DFT results

r²SCAN gives Lu2CaO4 (Fd-3m) a lattice thermal conductivity along a at 600 K by the Boltzmann equation in r2SCAN of 6.81 W/(m K), a lattice thermal conductivity along b at 600 K by the Boltzmann equation in r2SCAN of 6.81 W/(m K), a lattice thermal conductivity along c at 600 K by the Boltzmann equation in r2SCAN of 6.81 W/(m K), a free path beyond which half of the heat is carried at 600 K by the Boltzmann equation in r2SCAN of 73.0 nm, a mean lattice thermal conductivity with one isotope of each element at 600 K by the Boltzmann equation in r2SCAN of 6.82 W/(m K) and a share of the heat-carrying phonons' scattering that is by four-phonon collisions at 600 K by the Boltzmann equation in r2SCAN of 7.3 %.
r²SCAN gives Y2O4 (C2/m) a lattice thermal conductivity along a at 600 K by the Boltzmann equation in r2SCAN of 8.27 W/(m K), a lattice thermal conductivity along b at 600 K by the Boltzmann equation in r2SCAN of 8.40 W/(m K), a lattice thermal conductivity along c at 600 K by the Boltzmann equation in r2SCAN of 7.29 W/(m K), a free path beyond which half of the heat is carried at 600 K by the Boltzmann equation in r2SCAN of 17.6 nm, a mean lattice thermal conductivity with one isotope of each element at 600 K by the Boltzmann equation in r2SCAN of 8.03 W/(m K) and a share of the heat-carrying phonons' scattering that is by four-phonon collisions at 600 K by the Boltzmann equation in r2SCAN of 7.1 %.
r²SCAN gives Al2Zr3O (P4132) (remark: without scattering by electrons; metallic, and in good metals electrons carry most of the heat; the lattice part leaves out scattering by electrons, so may be too high) a lattice thermal conductivity along a at 600 K by the Boltzmann equation in r2SCAN of 4.80 W/(m K), a lattice thermal conductivity along b at 600 K by the Boltzmann equation in r2SCAN of 4.80 W/(m K), a lattice thermal conductivity along c at 600 K by the Boltzmann equation in r2SCAN of 4.80 W/(m K), a mean lattice thermal conductivity with one isotope of each element at 600 K by the Boltzmann equation in r2SCAN of 4.87 W/(m K) and a lattice thermal conductivity in its best direction at 600 K by the Boltzmann equation in r2SCAN of 4.80 W/(m K).